Computed values

SiO2 (amorphous, dried, strained and exposed Si, free OH: 1.4/nm²), Si atom (in Cl5Si2; bonded to 3 Cl and Si) of reacted Si2Cl6 (split into Cl5Si2 (on O) and Cl (on Si)), coverage 0.69 per nm²
functional: HSE06 ΔSCF on r²SCAN+rVV10 geometries
remark: not checked against measurements; one small patch, and a learned potential made the glass; the surface is metastable, as it has a lower form; other products may be lower
Si 2p3/2 CLS vs. the Si site with 3 Cl and one Si as bonded neighbors in gas-phase Si2Cl6: -0.49 eV

uncovered (0001) face of ruthenium, Si atom (bonded to O and 3 C) of intact adsorbed SiMe3(OMe), coverage 0.99 per nm²
functional: PBEsol ΔSCF on r²SCAN+rVV10 geometries
remark: not checked against measurements; the hole is probably overscreened in this small cell
core-level Si 2p3/2 binding-energy shift (relative to Si bonded to O and 3 C in gaseous SiMe3(OMe), after adding the adsorbate-free surface's work function): 0.03 eV

pristine α-Al2O3(0001), Si atom (bonded to 2 H and 2 I, and to O of the surface) of intact adsorbed SiH2I2, coverage 0.73 per nm²
functional: PBEsol ΔSCF on r²SCAN+rVV10 geometries
remark: not checked against measurements; at best metastable, as a reacted form is lower
Si 2p3/2 BE shift relative to gas-phase SiH2I2 (Si bonded to 2 H and 2 I): -0.31 eV